First-principles data

crystal & symmetry & case & functional & remark & energy difference ΔE with respect to the P4mm arrangement having 29% dissimilar-atom pairs [meV atom⁻¹] \\
\hline
Pb2CdSnTe4 & P4/mmm & P4mm order with 57% unlike pairs & MS-B86bl & doubtful: it includes the strain energy of another functional's geometry & 6.155 \\